Calculated properties

Within ωB97M-V without VV10//ωB97X-D3(BJ), gaseous AlEt3 (name: triethylaluminium) (remark: not checked against measurements) is found to have a static isotropic electronic polarizability α$_{iso}$ of 15.2 Å^3. gaseous LiMe (name: methyllithium) was studied in ωB97M-V without VV10//ωB97X-D3(BJ) (remark: not checked against measurements), where its static isotropic electronic polarizability α$_{iso}$ equals 5.39 Å^3. gaseous Mo(CO)5(PF3) (name: pentacarbonyl(trifluorophosphine)molybdenum) was studied in ωB97M-V without VV10//ωB97X-D3(BJ) (remark: not checked against measurements), where its static isotropic electronic polarizability α$_{iso}$ equals 21.9 Å^3. gaseous AgCl(PH3) (name: chloro(phosphine)silver) was studied in ωB97M-V without VV10//ωB97X-D3(BJ) (remark: not checked against measurements), where its static isotropic electronic polarizability α$_{iso}$ equals 10.6 Å^3.